Ga8Al2N4As3P3 in No. 6; HSE (remark: doubtful: it includes the strain energy of another functional's geometry); ΔE_mix vs. R3m Ga4AlN2P3 and R3m Ga4AlN2As3: 4.180 meV/atom